First-principles data

Q: What does r2SCAN+rVV10 give for a T-phase (P4mm) KNbO3 (001) layer between two grounded V (001) contacts (16 cation planes thick, ending in NbO2 below and KO above, bcc V strained to fit the film, abrupt single-domain model, polarized away from the top interface, reached by spontaneous reversal from the opposite polarity, planes counted from the interface that the polarization points away from) (remark: not checked against measurements; the electrode is strained by up to 5.8%)?
A: The mean cation Bader charge in cation plane 13 is 0.83 e, the mean cation Bader charge in cation plane 14 is 2.82 e, the mean cation Bader charge in cation plane 15 is 0.84 e and the mean cation Bader charge in cation plane 16 is 1.98 e.